DFT results

Compound & Space group & System & Method & Remark & Highest power factor over relaxation time (300 K) [×10¹⁰ W/(m K² s)] & Highest power factor over relaxation time (600 K) [×10¹⁰ W/(m K² s)] & Highest power factor over relaxation time (900 K) [×10¹⁰ W/(m K² s)] \\
\hline
HfTi2Ni3PdAs4 & Pm & holes & HSE06 + SOC & - & 3.5 & 6.6 & 6.0 \\
ordered Mg0.5Cd0.5SiAs2 & I-4 & electrons & r2SCAN + SOC & - & 14 & 43 & 80 \\
SbSe3Si & R-3 & holes & r2SCAN + SOC & The undoped crystal's own electrons and holes change the coefficient by 10 μV/K or more up to 10¹⁹ per cm³ at 900 K, and the second set's often at heavier doping and lower temperature too. Those values hang on the gap, and on giving electrons and holes the same relaxation time. r2SCAN usually makes a gap too narrow. HSE06 gives these bands a gap of 0.89 eV & 5.3 & 16 & 32 \\
Ba3Cu2O5S2Sc2 & I4/mmm & holes & r2SCAN + SOC & - & 9.1 & 17 & 23 \\
Ba2F5O2V & P-1 & holes & r2SCAN + SOC & The holes are so heavy that they may hop rather than move in bands, which the calculation assumes & 1.9 & 1.6 & 1.5 \\
BiCa2MgSb & Cmc21 & electrons & r2SCAN + SOC & The undoped crystal's own electrons and holes change the coefficient by 10 μV/K or more up to 10¹⁹ per cm³ at 600 K and up to 10¹⁹ at 900 K, and the second set's often at heavier doping and lower temperature too. Those values hang on the gap, and on giving electrons and holes the same relaxation time. r2SCAN usually makes a gap too narrow. HSE06 gives these bands a gap of 0.35 eV & 4.0 & 10 & 18 \\
SiS2-type BeCl2 & - & electrons & r2SCAN + SOC & - & 5.7 & 19 & 38 \\
C12H21N2NaS & P-1 & electrons & r2SCAN + SOC & The electrons are so heavy that they may hop rather than move in bands, which the calculation assumes & 1.1 & 0.94 & 1.1 \\